First-principles data

formula, symmetry, case, method, volume [Å³/atom]
AlB4N5, Imm2, +1% biaxial strain in the (001) plane, r2SCAN, 7
CdMg2O3, P-3m1, -, rSCAN, 11